Simulation summary

DFT-r2SCAN gives HfTi3CN2 in P1 (-2.4% uniaxial strain along [100], other dimensions held) a mean nearest-neighbour (NN) spacing of 2.082 angstrom, a distance from carbon to the closest atom in its first coordination shell of 2.074 angstrom and a d_max from C to its first coordination shell of 2.212 angstrom.
DFT-r2SCAN gives hexagonal cesium cobalt chloride CsCoCl3 in P6_3/mmc (+2.25% biaxial strain in (0001), no Poisson relaxation) a mean nearest-neighbour (NN) spacing of 2.693 angstrom, a distance from cobalt to the closest atom in its first coordination shell of 2.439 angstrom and a d_max from Co to its first coordination shell of 2.439 angstrom.
DFT-r2SCAN gives monoclinic intermetallic Sr2Ni6Sn in C2/m (+1% strain along [100], no Poisson relaxation) a mean nearest-neighbour (NN) spacing of 2.526 angstrom, a distance from nickel to the closest atom in its first coordination shell of 2.353 angstrom and a d_max from Ni to its first coordination shell of 3.061 angstrom.
DFT-HSE06 predicts that Mg2LaTaO6 in R-3 (+3% uniaxial strain along [11-20], other dimensions held) has a mean nearest-neighbour (NN) spacing of 2.050 angstrom, a distance from tantalum to the closest atom in its first coordination shell of 2.001 angstrom and a d_max from Ta to its first coordination shell of 2.009 angstrom.
DFT-PBEsol gives tetragonal scandium iridium palladium silicide Sc2Ir3PdSi4 in P-4m2 (same cell size and shape as La2Ir3PdSi4) a mean nearest-neighbour (NN) spacing of 2.554 angstrom and an average Sc-site bond length (16 nearest neighbors) of 3.226 angstrom.
DFT-r2SCAN gives HfWMn4 in F-43m (on the lattice of TiWMn4) a mean nearest-neighbour (NN) spacing of 2.477 angstrom and an average Hf-site bond length (16 nearest neighbors) of 2.786 angstrom.
DFT-r2SCAN predicts that orthorhombic bismuth sulfide Bi2S3 in Pccn (+2.4% biaxial strain in (001), no Poisson relaxation) has a mean nearest-neighbour (NN) spacing of 2.585 angstrom, a distance from bismuth to the closest atom in its first coordination shell of 2.570 angstrom and a d_max from Bi to its first coordination shell of 3.719 angstrom.
r²SCAN+D3(BJ) gives C4H10N2S4 in P21/c (+3% shear strain between [010] and [001]) a mean nearest-neighbour (NN) spacing of 1.218 angstrom, a distance from carbon to the closest atom in its first coordination shell of 1.086 angstrom and a d_max from C to its first coordination shell of 1.460 angstrom.